{"compound": "Ta3N5", "space_group": "Cmcm", "system": "interstitial Ni, in the growth that favours it most, with chemical potentials relative to the elements of 0 eV for Ni", "method": "r²SCAN with HSE06 band edges", "remark": "a lower state may be missing; not checked against measurements", "formation energy (charge +4, Fermi level at VBM) [eV]": -2.22, "formation energy (charge +3, Fermi level at VBM) [eV]": -2.21, "formation energy (charge +2, Fermi level at VBM) [eV]": -1.77, "formation energy (charge +1, Fermi level at VBM) [eV]": -0.75, "formation energy (charge 0, Fermi level at VBM) [eV]": 0.99, "formation energy with the Fermi level at midgap [eV]": 0.38}
{"compound": "gas-phase reaction Ti(NMe2)3(OtBu) → Ti(NMe2)2(OtBu) + NMe2", "method": "ωB97M(2)//PBE0-D3(BJ)", "remark": "not checked against measurements", "bond dissociation enthalpy, ΔH_298 [kJ/mol]": 333.1}
{"compound": "aqueous complexation of [Cd(H2O)7]²⁺ by C6H5O7³⁻ yielding [Cd(C6H5O7)(H2O)5]⁻ plus 2 H2O", "system": "ligand, in any protonation state: citrate", "method": "ωB97M-V/SMD//B3LYP-D4 with 12 explicit outer waters", "remark": "this method missed its lab check; the method's mean absolute error on like measurements is 1.8 log units", "log₁₀ K_bind (25 °C)": 9.4, "standard Gibbs free energy of reaction at 25 °C [kJ/mol]": -53.8}
{"compound": "4H-SiC(0001) with 1 ML of H (one atop each surface Si)", "system": "reaction Si-H* + BuSH → Si-SBu* + H2 (BuSH = butanethiol), surface cell area 0.98 nm²", "method": "r²SCAN+rVV10", "remark": "not checked against measurements; on the hexagonally stacked one of this polytype's two terraces", "energy change of reaction from isolated reactants to adsorbed products [eV]": -0.52, "reaction energy from the separated reactants to the separated products [eV]": -0.49, "energy required to desorb the gaseous product [eV]": 0.04}